Formula & Space group & Functional & Net magnetic moment [μB per atom] \\
\hline
LiMn$_3$Fe$_3$P$_4$ & P-6m2, hexagonal & r2SCAN & 0.91 \\
La2Co14Zn3 & R3m & r2SCAN & 1.18 \\